Simulation summary

Mg2Cu2Au3 in Cmmm by DFT-r2SCAN => density 11.4 g/cm³
Ca2MgAu3Ge4 in P-4m2 by DFT-r2SCAN => density 7.96 g/cm³